{"compound": "wet cleavage of the Si-O bond of Si(CH2OH)(OH)2-OSiH3 by water, no added acid or base (cluster model of a low-k film or silane monolayer)", "system": "pure water, 3 explicit water molecules added, via the associative pathway", "method": "ωB97M-V/SMD//B3LYP-D4", "remark": "this method missed its lab check", "Gibbs energy of the reactant complex relative to the separated reactants (25 °C) [kJ/mol]": 9.7, "Gibbs energy of the intermediate relative to the separated reactants (adduct, 25 °C) [kJ/mol]": 81.2, "Gibbs energy of the product complex relative to the separated reactants (25 °C) [kJ/mol]": 25.5}
{"compound": "H2PO4⁻-mediated Si–O bond scission in the SiO2 model cluster Si(OSiH3)(OH)F-OSiH3 in water", "system": "explicit solvation by 3 further H2O, 1 mol dm⁻³ etchant, by an associative mechanism", "method": "LC-ωPBE-D3(BJ)/SMD//B3LYP-D4", "remark": "this method missed its lab check", "Gibbs energy of the reactant complex relative to the separated reactants (25 °C) [kJ/mol]": -2.2, "Gibbs energy of the first transition state relative to the separated reactants (Si-O forms, 25 °C) [kJ/mol]": 19.2, "Gibbs energy of the intermediate relative to the separated reactants (adduct, 25 °C) [kJ/mol]": 10.7, "Gibbs energy of the second transition state relative to the separated reactants (Si-O breaks and H transfer, 25 °C) [kJ/mol]": 33.4, "Gibbs energy of the product complex relative to the separated reactants (25 °C) [kJ/mol]": 14.6}
{"compound": "the aqueous cleavage of the Si-N bond of Si(NH2)2F-N(SiH3)2 (a cluster model of silicon nitride) by OH⁻ with N(CH3)4⁺", "system": "3 further explicit waters, etchant at 1 mol/L, its parts already together, associative path", "method": "PBE0-D3(BJ)/SMD//B3LYP-D4", "remark": "this method missed its lab check", "Gibbs energy of the reactant complex relative to the separated reactants (25 °C) [kJ/mol]": 27.2, "Gibbs energy of the first transition state relative to the separated reactants (Si-O forms and H transfer, 25 °C) [kJ/mol]": 45.4, "Gibbs energy of the intermediate relative to the separated reactants (adduct, 25 °C) [kJ/mol]": -12.5, "Gibbs energy of the second transition state relative to the separated reactants (Si-N breaks and H transfer, 25 °C) [kJ/mol]": 36.9, "Gibbs energy of the product complex relative to the separated reactants (25 °C) [kJ/mol]": -34.4}
{"compound": "Si(GeH3)3-H + H2O2 + HF in water, oxidation at the Si-H bond (cluster model of SiGe)", "system": "microsolvated by 3 additional waters, 1 M etchant with its components preassociated, oxidation in a single step", "method": "r2SCAN-D4/SMD//B3LYP-D4", "remark": "this method missed its lab check", "Gibbs energy of the reactant complex relative to the separated reactants (25 °C) [kJ/mol]": 22.9, "Gibbs energy of the transition state relative to the separated reactants (Si-O forms, H-O forms, Si-H breaks, O-O breaks and 4 H transfers, 25 °C) [kJ/mol]": 103.0, "Gibbs energy of the product complex relative to the separated reactants (25 °C) [kJ/mol]": -386.0}
{"compound": "the aqueous cleavage of the Si-C bond of SiF3-CH2CH2SiH3 (a cluster model of SiC or SiCO) by HF", "system": "3 further explicit waters, etchant at 1 mol/L, associative path", "method": "LC-ωPBE-D3(BJ)/SMD//B3LYP-D4", "remark": "this method missed its lab check", "Gibbs energy of the reactant complex relative to the separated reactants (25 °C) [kJ/mol]": 31.1, "Gibbs energy of the first transition state relative to the separated reactants (Si-F forms and 2 H transfers, 25 °C) [kJ/mol]": 48.8, "Gibbs energy of the intermediate relative to the separated reactants (adduct, 25 °C) [kJ/mol]": 26.3, "Gibbs energy of the second transition state relative to the separated reactants (Si-O forms, Si-C breaks and 2 H transfers, 25 °C) [kJ/mol]": 136.4, "Gibbs energy of the product complex relative to the separated reactants (25 °C) [kJ/mol]": -73.5}
{"compound": "water attack on Si(OH)3-OH with Si–O bond rupture under aqueous conditions", "system": "no extra explicit waters, [etchant] = 1 mol/L, by an associative mechanism", "method": "ωB97M-V/C-PCM//B3LYP-D4", "remark": "this method missed its lab check", "Gibbs energy of the reactant complex relative to the separated reactants (25 °C) [kJ/mol]": 4.5, "Gibbs energy of the first transition state relative to the separated reactants (Si-O forms, 25 °C) [kJ/mol]": 110.9, "Gibbs energy of the intermediate relative to the separated reactants (adduct, 25 °C) [kJ/mol]": 106.4, "Gibbs energy of the second transition state relative to the separated reactants (Si-O breaks and H transfer, 25 °C) [kJ/mol]": 138.2, "Gibbs energy of the product complex relative to the separated reactants (25 °C) [kJ/mol]": 6.0}
{"compound": "the aqueous cleavage of the Si-Ge bond of Si(GeH3)(OH)2-GeH3 (a cluster model of SiGe) by F⁻", "system": "1 further explicit water, etchant at 1 mol/L, associative path", "method": "LC-ωPBE-D3(BJ)/SMD//B3LYP-D4", "remark": "this method missed its lab check; with so few waters the separated reactants lie too high, so the etchant seems too reactive", "Gibbs energy of the reactant complex relative to the separated reactants (25 °C) [kJ/mol]": -9.1, "Gibbs energy of the first transition state relative to the separated reactants (Si-F forms, 25 °C) [kJ/mol]": 14.9, "Gibbs energy of the first intermediate relative to the separated reactants (adduct, 25 °C) [kJ/mol]": -5.3, "Gibbs energy of the second transition state relative to the separated reactants (Si-Ge breaks, 25 °C) [kJ/mol]": 6.4, "Gibbs energy of the second intermediate relative to the separated reactants (with the bond broken and a new group on the center, 25 °C) [kJ/mol]": -8.7, "Gibbs energy of the third transition state relative to the separated reactants (H transfer, 25 °C) [kJ/mol]": 0.9}
{"compound": "the aqueous cleavage of the Ge-Ge bond of GeH(OH)2-GeH3 (a cluster model of germanium) by acid hydrolysis with H3O⁺", "system": "3 further explicit waters, etchant at 1 mol/L, direct path with no adduct", "method": "ωB97M-V/SMD//B3LYP-D4", "remark": "this method missed its lab check; probably too high, as the hydronium must stay beside the bond", "Gibbs energy of the reactant complex relative to the separated reactants (25 °C) [kJ/mol]": 26.2, "Gibbs energy of the first transition state relative to the separated reactants (Ge-O forms, Ge-Ge breaks and H transfer, 25 °C) [kJ/mol]": 193.4, "Gibbs energy of the intermediate relative to the separated reactants (with the bond broken and a new group on the center, 25 °C) [kJ/mol]": 176.8, "Gibbs energy of the product complex relative to the separated reactants (25 °C) [kJ/mol]": 24.2}
{"compound": "Si–H cleavage through H3PO4-assisted water attack on SiF3-H in aqueous solution", "system": "explicit solvation by 3 further H2O, 1 mol dm⁻³ etchant, by an associative mechanism", "method": "ωB97M-V/C-PCM//B3LYP-D4", "remark": "this method missed its lab check", "Gibbs energy of the reactant complex relative to the separated reactants (25 °C) [kJ/mol]": 36.7, "Gibbs energy of the first transition state relative to the separated reactants (Si-O forms and H transfer, 25 °C) [kJ/mol]": 55.5, "Gibbs energy of the intermediate relative to the separated reactants (adduct, 25 °C) [kJ/mol]": 14.2, "Gibbs energy of the second transition state relative to the separated reactants (Si-H breaks and H transfer, 25 °C) [kJ/mol]": 70.9, "Gibbs energy of the product complex relative to the separated reactants (25 °C) [kJ/mol]": -58.7}
{"compound": "reaction in water in which H2O2, acting with the F⁻ anion, oxidizes the Ge–Si bond of GeH2(OH)-SiH3 (a molecular model of SiGe)", "system": "microsolvated by 3 additional waters, 1 M etchant with its components preassociated, oxidation via a stepwise route", "method": "r2SCAN-D4/SMD//B3LYP-D4", "remark": "this method missed its lab check", "Gibbs energy of the reactant complex relative to the separated reactants (25 °C) [kJ/mol]": 7.3, "Gibbs energy of the first transition state relative to the separated reactants (Si-O forms and 2 H transfers, 25 °C) [kJ/mol]": 57.9, "Gibbs energy of the intermediate relative to the separated reactants (with the bond whole, 25 °C) [kJ/mol]": 45.6, "Gibbs energy of the second transition state relative to the separated reactants (Ge-O forms, Ge-Si breaks and O-O breaks, 25 °C) [kJ/mol]": 46.3, "Gibbs energy of the product complex relative to the separated reactants (25 °C) [kJ/mol]": -426.6}
{"compound": "aqueous Si(OH)3-F + H2O reaction (Si-F cleavage)", "system": "pure water, 2 explicit water molecules added, via the associative pathway", "method": "PBE0-D3(BJ)/SMD//B3LYP-D4", "remark": "this method missed its lab check", "Gibbs energy of the reactant complex relative to the separated reactants (25 °C) [kJ/mol]": 4.0, "Gibbs energy of the first transition state relative to the separated reactants (Si-O forms, 25 °C) [kJ/mol]": 38.8, "Gibbs energy of the first intermediate relative to the separated reactants (adduct, 25 °C) [kJ/mol]": 36.2, "Gibbs energy of the second intermediate relative to the separated reactants (adduct, 25 °C) [kJ/mol]": 59.9, "Gibbs energy of the third transition state relative to the separated reactants (Si-F breaks and 2 H transfers, 25 °C) [kJ/mol]": 74.9, "Gibbs energy of the product complex relative to the separated reactants (25 °C) [kJ/mol]": 29.1}
{"compound": "In-P hydrolysis step in acidic wet etching of InP (modeled by the In(OH)2(H2O)-PH2 cluster) with aqueous H3O⁺", "system": "6 extra explicit H2O, [etchant] = 1 M, hydrolysis pathway", "method": "ωB97M-V/C-PCM//B3LYP-D4", "remark": "this method missed its lab check; includes the metal's uptake of water; the metal may hold too few waters", "Gibbs energy of the reactant complex relative to the separated reactants (25 °C) [kJ/mol]": -69.6, "Gibbs energy of the first transition state relative to the separated reactants (H transfer, 25 °C) [kJ/mol]": 25.2, "Gibbs energy of the intermediate relative to the separated reactants (with the bond whole and no new group other than water on the metal, 25 °C) [kJ/mol]": -45.2, "Gibbs energy of the product complex relative to the separated reactants (25 °C) [kJ/mol]": -45.7}
{"compound": "H3PO4 attack on the Si-O bond of the cluster Si(OH)3-OC2H5 representing deposited SiO2, aqueous phase", "system": "explicit solvation by 3 further H2O, 1 mol dm⁻³ etchant, by an associative mechanism", "method": "r2SCAN-D4/SMD//B3LYP-D4", "remark": "this method missed its lab check", "Gibbs energy of the reactant complex relative to the separated reactants (25 °C) [kJ/mol]": 0.2, "Gibbs energy of the first transition state relative to the separated reactants (Si-O forms and H transfer, 25 °C) [kJ/mol]": 50.9, "Gibbs energy of the intermediate relative to the separated reactants (adduct, 25 °C) [kJ/mol]": 45.0, "Gibbs energy of the second transition state relative to the separated reactants (Si-O breaks, 25 °C) [kJ/mol]": 50.4, "Gibbs energy of the product complex relative to the separated reactants (25 °C) [kJ/mol]": 1.2}
{"compound": "aqueous cleavage of the Si-Si bond of Si(OH)3-SiH2CH3 (a cluster model of carbon-doped silicon) by F⁻", "system": "explicit solvation by 3 further H2O, 1 mol dm⁻³ etchant, by an associative mechanism", "method": "LC-ωPBE-D3(BJ)/SMD//B3LYP-D4", "remark": "this method missed its lab check", "Gibbs energy of the reactant complex relative to the separated reactants (25 °C) [kJ/mol]": 20.7, "Gibbs energy of the first transition state relative to the separated reactants (Si-F forms, 25 °C) [kJ/mol]": 48.4, "Gibbs energy of the first intermediate relative to the separated reactants (adduct, 25 °C) [kJ/mol]": 44.3, "Gibbs energy of the second transition state relative to the separated reactants (Si-Si breaks, 25 °C) [kJ/mol]": 99.3, "Gibbs energy of the second intermediate relative to the separated reactants (with the bond broken and a new group on the center, 25 °C) [kJ/mol]": 72.3, "Gibbs energy of the product complex relative to the separated reactants (25 °C) [kJ/mol]": -71.3}
{"compound": "In-As hydrolysis step in acidic wet etching of InAs (modeled by the In(OH)2(H2O)-AsH2 cluster) with aqueous H3O⁺", "system": "6 extra explicit H2O, [etchant] = 1 M, hydrolysis pathway", "method": "r2SCAN-D4/SMD//B3LYP-D4", "remark": "this method missed its lab check; includes the metal's uptake of water; the metal may hold too few waters", "Gibbs energy of the reactant complex relative to the separated reactants (25 °C) [kJ/mol]": -55.8, "Gibbs energy of the first transition state relative to the separated reactants (3 H transfers, 25 °C) [kJ/mol]": 24.6, "Gibbs energy of the intermediate relative to the separated reactants (with the bond whole and no new group other than water on the metal, 25 °C) [kJ/mol]": -22.7, "Gibbs energy of the product complex relative to the separated reactants (25 °C) [kJ/mol]": -18.5}
{"compound": "Si-Si bond cleavage in SiH(SiH3)2-SiH3 (a cluster model of silicon) by F⁻ in aqueous solution", "system": "no extra explicit waters, [etchant] = 1 mol/L, by an associative mechanism", "method": "ωB97M-V/SMD//B3LYP-D4", "remark": "this method missed its lab check; with so few waters the separated reactants lie too high, so the etchant seems too reactive", "Gibbs energy of the reactant complex relative to the separated reactants (25 °C) [kJ/mol]": -3.1, "Gibbs energy of the first transition state relative to the separated reactants (Si-F forms, 25 °C) [kJ/mol]": -0.7, "Gibbs energy of the intermediate relative to the separated reactants (adduct, 25 °C) [kJ/mol]": -24.7, "Gibbs energy of the product complex relative to the separated reactants (25 °C) [kJ/mol]": 23.2}
{"compound": "cleavage of the Si–Si bond in the Si cluster model SiH(SiH3)F-SiH3 by aqueous NH2O⁻", "system": "explicit solvation by 3 further H2O, 1 mol dm⁻³ etchant, by an associative mechanism", "method": "ωB97M-V/C-PCM//B3LYP-D4", "remark": "this method missed its lab check", "Gibbs energy of the reactant complex relative to the separated reactants (25 °C) [kJ/mol]": 23.4, "Gibbs energy of the first intermediate relative to the separated reactants (adduct, 25 °C) [kJ/mol]": -46.2, "Gibbs energy of the second intermediate relative to the separated reactants (with the bond broken and a new group on the center, 25 °C) [kJ/mol]": 0.4, "Gibbs energy of the third transition state relative to the separated reactants (Si-O forms, 25 °C) [kJ/mol]": 3.8, "Gibbs energy of the third intermediate relative to the separated reactants (with the bond broken and a new group on the center, 25 °C) [kJ/mol]": 2.0, "Gibbs energy of the product complex relative to the separated reactants (25 °C) [kJ/mol]": -145.5}
{"compound": "HF2⁻-mediated Si–Ge bond scission in the SiGe model cluster SiH2(GeH3)-GeH3 in water", "system": "explicit solvation by 6 further H2O, 1 mol dm⁻³ etchant, by an associative mechanism", "method": "LC-ωPBE-D3(BJ)/SMD//B3LYP-D4", "remark": "this method missed its lab check", "Gibbs energy of the reactant complex relative to the separated reactants (25 °C) [kJ/mol]": 24.9, "Gibbs energy of the first transition state relative to the separated reactants (Si-F forms, 25 °C) [kJ/mol]": 64.1, "Gibbs energy of the first intermediate relative to the separated reactants (adduct, 25 °C) [kJ/mol]": 65.2, "Gibbs energy of the second intermediate relative to the separated reactants (with the bond broken and a new group on the center, 25 °C) [kJ/mol]": 99.6, "Gibbs energy of the third intermediate relative to the separated reactants (with the bond broken and a new group on the center, 25 °C) [kJ/mol]": 101.6, "Gibbs energy of the product complex relative to the separated reactants (25 °C) [kJ/mol]": -35.4}
{"compound": "In-O hydrolysis step in acidic wet etching of In2O3 (modeled by the InCl2(H2O)-OIn(OH)2(H2O) cluster) with aqueous H3O⁺", "system": "3 extra explicit H2O, [etchant] = 1 M, hydrolysis pathway", "method": "ωB97M-V/C-PCM//B3LYP-D4", "remark": "this method missed its lab check; includes the metal's uptake of water; the metal may hold too few waters; forms with a further bridge, which can be much lower, were left out", "Gibbs energy of the reactant complex relative to the separated reactants (25 °C) [kJ/mol]": -113.4, "Gibbs energy of the transition state relative to the separated reactants (In-O breaks, 25 °C) [kJ/mol]": -69.8, "Gibbs energy of the product complex relative to the separated reactants (25 °C) [kJ/mol]": -55.0}
{"compound": "the aqueous cleavage of the Ti-N bond of TiF3-NHTi(OH)3 (a cluster model of the oxidised surface of a nitride of Ti) by HF with H3O⁺", "system": "3 further explicit waters, etchant at 1 mol/L, its parts already together, a path on which the metal first binds the new group", "method": "PBE0-D3(BJ)/SMD//B3LYP-D4", "remark": "this method missed its lab check; includes the metal's uptake of water; the metal may hold too few waters; forms with a further bridge, which can be much lower, were left out", "Gibbs energy of the reactant complex relative to the separated reactants (25 °C) [kJ/mol]": -63.9, "Gibbs energy of the first transition state relative to the separated reactants (Ti-F forms, 25 °C) [kJ/mol]": -50.1, "Gibbs energy of the first intermediate relative to the separated reactants (with the bond whole and a new group other than water on the metal, 25 °C) [kJ/mol]": -55.9, "Gibbs energy of the second intermediate relative to the separated reactants (with the bond whole and a new group other than water on the metal, 25 °C) [kJ/mol]": -100.8, "Gibbs energy of the third transition state relative to the separated reactants (Ti-N breaks and H transfer, 25 °C) [kJ/mol]": -62.9, "Gibbs energy of the product complex relative to the separated reactants (25 °C) [kJ/mol]": -178.3}
{"compound": "aqueous-phase silicon–nitrogen bond hydrolysis assisted by NH3 in silicon nitride modeled as the Si(NHSiH3)F2-NHSiH3 cluster", "system": "explicit solvation by 3 further H2O, 1 mol dm⁻³ etchant, by an associative mechanism", "method": "PBE0-D3(BJ)/SMD//B3LYP-D4", "remark": "this method missed its lab check", "Gibbs energy of the reactant complex relative to the separated reactants (25 °C) [kJ/mol]": 25.5, "Gibbs energy of the first transition state relative to the separated reactants (Si-O forms and H transfer, 25 °C) [kJ/mol]": 41.7, "Gibbs energy of the first intermediate relative to the separated reactants (adduct, 25 °C) [kJ/mol]": -16.3, "Gibbs energy of the second transition state relative to the separated reactants (H transfer, 25 °C) [kJ/mol]": 5.5, "Gibbs energy of the second intermediate relative to the separated reactants (adduct, 25 °C) [kJ/mol]": 0.0, "Gibbs energy of the third intermediate relative to the separated reactants (adduct, 25 °C) [kJ/mol]": 16.1}
{"compound": "F⁻-mediated splitting of SiH(GeH3)2-OH (SiGe model cluster) at its Si–O bond under aqueous conditions", "system": "explicit solvation by 3 further H2O, 1 mol dm⁻³ etchant, by an associative mechanism", "method": "r2SCAN-D4/SMD//B3LYP-D4", "remark": "this method missed its lab check", "Gibbs energy of the reactant complex relative to the separated reactants (25 °C) [kJ/mol]": 13.8, "Gibbs energy of the first transition state relative to the separated reactants (Si-F forms, 25 °C) [kJ/mol]": 36.6, "Gibbs energy of the intermediate relative to the separated reactants (adduct, 25 °C) [kJ/mol]": 23.4, "Gibbs energy of the product complex relative to the separated reactants (25 °C) [kJ/mol]": 82.9}
{"compound": "oxidative attack by aqueous H2SO5 on the Ge–H bond of the Ge model cluster Ge(GeH3)3-H", "system": "microsolvated by 3 additional waters, 1 M etchant with its components preassociated, oxidation in a single step", "method": "LC-ωPBE-D3(BJ)/SMD//B3LYP-D4", "remark": "this method missed its lab check", "Gibbs energy of the reactant complex relative to the separated reactants (25 °C) [kJ/mol]": 24.4, "Gibbs energy of the transition state relative to the separated reactants (Ge-O forms, H-O forms, Ge-H breaks and O-O breaks, 25 °C) [kJ/mol]": 126.0, "Gibbs energy of the product complex relative to the separated reactants (25 °C) [kJ/mol]": -375.2}
{"compound": "the aqueous cleavage of the Si-O bond of Si(OSiH3)(CH3)2-OSiH3 (a cluster model of a low-k organosilicate) by H3PO4 with H3O⁺", "system": "3 further explicit waters, etchant at 1 mol/L, its parts already together, associative path", "method": "PBE0-D3(BJ)/SMD//B3LYP-D4", "remark": "this method missed its lab check", "Gibbs energy of the reactant complex relative to the separated reactants (25 °C) [kJ/mol]": 21.9, "Gibbs energy of the first transition state relative to the separated reactants (Si-O forms and H transfer, 25 °C) [kJ/mol]": 85.3, "Gibbs energy of the intermediate relative to the separated reactants (adduct, 25 °C) [kJ/mol]": 75.9, "Gibbs energy of the second transition state relative to the separated reactants (Si-O breaks and H transfer, 25 °C) [kJ/mol]": 77.1, "Gibbs energy of the product complex relative to the separated reactants (25 °C) [kJ/mol]": 26.3}